Simulation summary

Calculations on a surface O atom (bonded to 2 Si, and to Hf of the adsorbate; 1.5 Å below the adsorbate-free surface's top heavy atom; one of 2 alike) beside intact adsorbed HfCl4 on amorphous SiO2 with 4.1 Si-CH3 groups/nm² (θ = 0.69 nm⁻²) with HSE06 ΔSCF on r2SCAN+rVV10 geometries (remark: its lab check passed, but had no case like this; one small patch, and a learned potential made the glass; at best metastable, as a reacted form is lower) yield an O 1s core ionization energy (relative to the vacuum level of the surface with no adsorbate, calibrated using one experimental peak) of 537.82 eV and an O 1s binding energy shift relative to the substrate peak of 0.54 eV.